Task: estimate the r2SCAN result for a neutral titanium-on-silicon antisite defect (Ti_Si) in orthorhombic Ti4SiN2 in #63 (42-atom cell).
Answer: average outward movement of the atoms coordinating the defect site 0.029 Å and greatest distance moved by any host atom 0.094 Å

Task: estimate the r2SCAN result for a neutral zirconium vacancy (V_Zr) (site 2 of 2) in triclinic Zr3TiN4 in #2 (32-atom cell).
Answer: average outward movement of the atoms coordinating the defect site 0.084 Å and greatest distance moved by any host atom 0.158 Å